Calculated properties

Q: What does DFT (LDA) give for SrPtAg4 in P-6m2 (remark: doubtful: it includes the strain energy of another functional's geometry)?
A: The formation energy per atom is -0.26 eV atom⁻¹.

Q: What does DFT-PBEsol give for MnRh5Ni2 in I4/mmm?
A: The formation energy per atom is -0.03 eV atom⁻¹.

Task: estimate the AM05 result for Ca3PdGa3Sn2 in P-62m (remark: doubtful: it includes the strain energy of another functional's geometry).
Answer: formation energy per atom -0.61 eV atom⁻¹

Q: What does DFT-r2SCAN give for AlBiO3 in P-3m1?
A: The formation energy per atom is -1.79 eV atom⁻¹.